When PtPdNi2 in I4/mmm is calculated with SevenNet-0 (machine-learned potential), the G_VRH is 58.11 GPa, the Hill-averaged Young's modulus is 159.6 GPa, the stiffness matrix element C11 is 262.1 GPa, the stiffness matrix element C12 is 177.9 GPa, the stiffness matrix element C13 is 197.2 GPa and the stiffness matrix element C33 is 226.2 GPa.
When La2ScGa9 in P-3m1 is calculated with PET-OMAD-S (machine-learned potential), the G_VRH is 42.54 GPa, the Hill-averaged Young's modulus is 105.7 GPa, the stiffness matrix element C11 is 126.9 GPa, the stiffness matrix element C12 is 50.36 GPa, the stiffness matrix element C13 is 35.01 GPa and the stiffness matrix element C33 is 122.6 GPa.
When SrTiN2 in P4/nmm is calculated with MACE-MPA-0 (machine-learned potential), the G_VRH is 40.97 GPa, the Hill-averaged Young's modulus is 109.7 GPa, the stiffness matrix element C11 is 152.3 GPa, the stiffness matrix element C12 is 136.3 GPa, the stiffness matrix element C13 is 60.52 GPa and the stiffness matrix element C33 is 203.7 GPa.
We ran PW91 on cubic lead titanate in Pm-3m and found that its G_VRH is 94.62 GPa, its Hill-averaged Young's modulus is 241.4 GPa, its stiffness matrix element C11 is 297.5 GPa, its stiffness matrix element C12 is 120.3 GPa and its stiffness matrix element C44 is 98.88 GPa. Measurements on it find a C11 of 234 GPa (cubic paraelectric, 783 K) and a C44 of 62 GPa (cubic paraelectric, 783 K). Measurements on PbTiO3 (P4mm) find a Young's modulus of 81 GPa (298 K).
When CdSnO3 in R32 is calculated with PBE+D3, the G_VRH is 49.54 GPa, the Hill-averaged Young's modulus is 132.9 GPa, the stiffness matrix element C11 is 229.1 GPa, the stiffness matrix element C12 is 136.9 GPa and the stiffness matrix element C13 is 88.75 GPa.
We ran DFT (PBEsol) on Al3PAsSb in P3m1 (constrained to the Ga3PAsSb lattice) and found that its G_VRH is 36.41 GPa, its Hill-averaged Young's modulus is 93.47 GPa, its stiffness matrix element C11 is 127.0 GPa, its stiffness matrix element C12 is 46.57 GPa and its stiffness matrix element C13 is 40.53 GPa.
When PtCuGa2 in P4/mmm is calculated with PET-OMat-S (machine-learned potential), the G_VRH is 17.84 GPa, the Hill-averaged Young's modulus is 51.04 GPa, the stiffness matrix element C11 is 122.6 GPa, the stiffness matrix element C12 is 118.3 GPa, the stiffness matrix element C13 is 110.0 GPa and the stiffness matrix element C33 is 199.0 GPa.
We ran PET-MAD-S 1.6 (machine-learned potential) on ordered Zn0.5Cd0.5Se0.5Te0.5 in P3m1 and found that its G_VRH is 18.17 GPa, its Hill-averaged Young's modulus is 48.28 GPa, its stiffness matrix element C11 is 73.97 GPa, its stiffness matrix element C12 is 34.82 GPa, its stiffness matrix element C13 is 28.53 GPa and its stiffness matrix element C33 is 90.46 GPa.